Simulation summary

compound & method & remark & harmonic ΔG$_{ads}$ at 200 °C, 10 Pa [eV] & harmonic ΔG$_{ads}$ at 300 °C, 10 Pa [eV] & harmonic ΔG$_{ads}$ at 400 °C, 10 Pa [eV] \\
\hline
Al(N(CH3)2)2I adsorbed on Al-terminated θ-CuAl2(001) & optB88-vdW//rev-vdW-DF2 & the same calculation in rev-vdW-DF2 missed its lab check on binding energies & -1.30 & -0.97 & -0.65 \\
SiF$_3$CH$_3$ adsorbate on Ru/Si-terminated RuSi(110) in the CsCl structure & optB88-vdW//rev-vdW-DF2 & the same calculation in rev-vdW-DF2 missed its lab check on binding energies & 0.76 & 0.98 & 1.20 \\
CH$_2$NH_ads on rhodium (111) & rev-vdW-DF2 & this method missed its lab check on binding energies & -0.38 & -0.11 & 0.16 \\
Al(N(CH$_3$)$_2$)Br$_2$(ads) on Al$_3$Ta(110) with outermost Al layer & r2SCAN+rVV10//rev-vdW-DF2 & the same calculation in rev-vdW-DF2 missed its lab check on binding energies & -1.52 & -1.23 & -0.94 \\
O2 adsorbed on Co/Si-terminated CoSi(100) & r2SCAN+rVV10//rev-vdW-DF2 & the same calculation in rev-vdW-DF2 missed its lab check on binding energies; some starts fell apart, so it may be short-lived; the slab's lower magnetic state isn't used & -1.06 & -0.82 & -0.57 \\
SiI$_3$CH$_3$ on Si-terminated HfSi(210) (b < c < a setting) & r2SCAN+rVV10//rev-vdW-DF2 & the same calculation in rev-vdW-DF2 missed its lab check on binding energies; an adsorbate has partly split; some starts fell apart, so it may be short-lived & -1.04 & -0.77 & -0.51 \\
PH$_3$_ads on iridium (111) & optB88-vdW//rev-vdW-DF2 & the same calculation in rev-vdW-DF2 missed its lab check on binding energies; some starts fell apart, so it may be short-lived & -0.70 & -0.47 & -0.25 \\
adsorbed SiH$_2$Cl$_2$ on the Ni-terminated (100) surface of δ-Ni$_2$Si (axis convention b < a < c) & RPBE//rev-vdW-DF2 & the same calculation in rev-vdW-DF2 missed its lab check on binding energies & 0.21 & 0.46 & 0.71 \\
Mo(CO)₆ adsorbate on the Si termination of hexagonal MoSi₂(101̄1) & optB88-vdW//rev-vdW-DF2 & the same calculation in rev-vdW-DF2 missed its lab check on binding energies & 0.71 & 0.95 & 1.20 \\
SiHCl$_3$ adsorbate on (021)-oriented C49 TiSi$_2$ terminated by its Si plane (lattice constants a < c < b) & rev-vdW-DF2 & this method missed its lab check on binding energies & 0.85 & 1.08 & 1.31 \\
PH$_3$_ads on ruthenium (0001) & r2SCAN+rVV10//rev-vdW-DF2 & the same calculation in rev-vdW-DF2 missed its lab check on binding energies; some starts fell apart, so it may be short-lived & -0.71 & -0.49 & -0.28 \\
CH3NH2 adsorbed on Mo(321) & RPBE//rev-vdW-DF2 & the same calculation in rev-vdW-DF2 missed its lab check on binding energies & 0.43 & 0.66 & 0.90 \\
adsorbed SiHF$_3$ on Si-terminated tetragonal WSi$_2$(112) & rev-vdW-DF2 & this method missed its lab check on binding energies & 0.87 & 1.08 & 1.29 \\
HN(CH$_3$)$_2$ adsorbate on IrSi(011) with Si termination, indexed with axes b < a < c & r2SCAN+rVV10//rev-vdW-DF2 & the same calculation in rev-vdW-DF2 missed its lab check on binding energies & -0.66 & -0.40 & -0.15 \\
Sc(MeCp)3 adsorbed on Al/Sc-terminated Al3Sc(111) & r2SCAN+rVV10//rev-vdW-DF2 & the same calculation in rev-vdW-DF2 missed its lab check on binding energies & -0.14 & 0.17 & 0.47 \\
CH3Cl adsorbed on Co(0001) & r2SCAN+rVV10//rev-vdW-DF2 & the same calculation in rev-vdW-DF2 missed its lab check on binding energies & 0.51 & 0.72 & 0.93 \\
adsorbed CH$_3$NCCH$_2$ on Si-terminated CoSi$_2$(111) & RPBE//rev-vdW-DF2 & the same calculation in rev-vdW-DF2 missed its lab check on binding energies & 0.09 & 0.38 & 0.67 \\
MoOCl$_3$(ads) on β-Mo$_2$N(001) (Mo/N-term.) & optB88-vdW//rev-vdW-DF2 & the same calculation in rev-vdW-DF2 missed its lab check on binding energies & -4.03 & -3.71 & -3.38 \\
adsorbed cyclo-C(O)CH$_2$CHCHCHCHCHCH on the (111) surface of copper & r2SCAN+rVV10//rev-vdW-DF2 & the same calculation in rev-vdW-DF2 missed its lab check on binding energies & -0.53 & -0.23 & 0.05 \\
Al(C2H5)2(EtCp) adsorbed on Al/Co-terminated CoAl(110) & optB88-vdW//rev-vdW-DF2 & the same calculation in rev-vdW-DF2 missed its lab check on binding energies & -1.18 & -0.83 & -0.49 \\
adsorbed HI on Al-terminated RuAl(100) & optB88-vdW//rev-vdW-DF2 & the same calculation in rev-vdW-DF2 missed its lab check on binding energies & 0.65 & 0.86 & 1.07 \\
NO_ads on tungsten (110) & optB88-vdW//rev-vdW-DF2 & the same calculation in rev-vdW-DF2 missed its lab check on binding energies; some starts fell apart, so it may be short-lived & -2.48 & -2.23 & -1.97 \\
CH$_3$_ads on platinum (111) & r2SCAN+rVV10//rev-vdW-DF2 & the same calculation in rev-vdW-DF2 missed its lab check on binding energies & -1.05 & -0.82 & -0.60 \\
SiHCl3 adsorbed on Ni(111) & optB88-vdW//rev-vdW-DF2 & the same calculation in rev-vdW-DF2 missed its lab check on binding energies; some starts fell apart, so it may be short-lived & 0.63 & 0.86 & 1.09 \\
SiH$_3$CH$_2$CHCH$_2$ on Ni/Si-terminated NiSi(111) & rev-vdW-DF2 & this method missed its lab check on binding energies; some starts fell apart, so it may be short-lived & -0.30 & -0.01 & 0.27 \\
HCN surface species on ScSi(010) with Sc and Si in the topmost layer (axis lengths c < a < b) & rev-vdW-DF2 & this method missed its lab check on binding energies & -0.60 & -0.35 & -0.11 \\
Al(CH3)ClF adsorbed on Al/Ir-terminated IrAl(110) & r2SCAN+rVV10//rev-vdW-DF2 & the same calculation in rev-vdW-DF2 missed its lab check on binding energies & -0.97 & -0.69 & -0.41 \\
Al(N(CH$_3$)$_2$)Cl$_2$(ads) on Al$_3$Ti(110) with outermost Al layer & RPBE//rev-vdW-DF2 & the same calculation in rev-vdW-DF2 missed its lab check on binding energies & 0.14 & 0.42 & 0.70 \\
Al(CH3CH(CH3)O)(CH3)2 adsorbed on Al-terminated γ-TiAl(110) & optB88-vdW//rev-vdW-DF2 & the same calculation in rev-vdW-DF2 missed its lab check on binding energies & -0.41 & -0.10 & 0.21 \\